Simulation summary

Σ = 5 (310) symmetric tilt boundary about [001] in fcc copper decorated with substitutional ruthenium, one Ru atom per 0.20 nm² of boundary, pulled along its normal at 0 K with the lateral lattice held, 40-site bicrystal 3.6 Å across at its narrowest with boundaries 12 Å apart, strain counted from the clean bicrystal's length, tension positive by RPBE -> σ_nn(ε = 14.25%) 12.9 GPa, σ_nn(ε = 15%) 13.1 GPa